Computed values

We ran PBE0 on cubic ZrMnF₆ (biaxial ε∥ = -1%, (001) plane) and found that its theoretical Eg is 6.32 eV.

When Nb2TiSiC4 (space group P3m1) (+2.4% uniaxial strain along [11-20], other dimensions held) is calculated with r²SCAN, the softest optical mode frequency at q = 0 (negative if unstable) is 89.43 cm-1.

When AlGa4P4Sb (space group R3m) is calculated with r²SCAN (remark: doubtful: the gap is so narrow that the bands may be inverted), the hole eff. mass (directional harmonic avg.) is 0.210 m_e.

When tetragonal CuNi₂Fe (space group P4/mmm) (lattice parameters set to FePd₂Cu values) is calculated with GGA-PBEsol, the electronic DOS in a window of about ±0.2 eV centered on the Fermi energy is 0.948 states/eV per atom, the mean magnitude of the group velocity on the Fermi surface is 3.282 10⁵ m/s, the spin polarization near the Fermi level is -60.74 % and the maximum local spin moment is 2.901 Bohr magnetons.

When CsNa2LaI6 (space group R3) is calculated with GGA-PBEsol (remark: doubtful), the hole eff. mass (directional harmonic avg.) is 1.562 m_e.

We ran r²SCAN on Ta2TiSi2C5 (space group P3m1) (-3% biaxial strain in the (11-20) plane) and found that its out-of-plane strain normal to (112̄0) is 2.763 %.

When tetragonal GaIr₃ (space group P4/mmm) is calculated with HSE, the theoretical Eg is 0.00 eV.

We ran evGW0@r²SCAN on rhombohedral AuSr₂P (space group R3m) and found that its theoretical Eg is 1.02 eV.

When rhombohedral CdSe (space group R3m) is calculated with PET-MAD-S 1.6 (machine-learned potential) (remark: without LO-TO splitting), the highest optical phonon frequency at Γ is 200 cm-1.

We ran GGA-PBEsol on triclinic ordered Zn₁.₅Cd₀.₅InPN₄ (space group P1) (remark: without LO-TO splitting) and found that its highest optical phonon frequency at Γ is 909 cm-1.

We ran r²SCAN on TiCo3Al2 (space group P4/mmm) and found that its net magnetization is 0.22 μB/atom.

When rhombohedral ordered Hg₀.₄Zn₀.₆S₀.₄Te₀.₆ (space group R3m) is calculated with r²SCAN, the softest optical mode frequency at q = 0 (negative if unstable) is 18.23 cm-1.